[r2SCAN+D3(BJ)] intermetallic CaSn2Bi2 (R-3m, rhombohedral), (0001)-oriented surface, thickness t = 8.9 Å (remark: doubtful: it includes the strain energy of another functional's geometry): surface energy σ = 0.37 J/m^2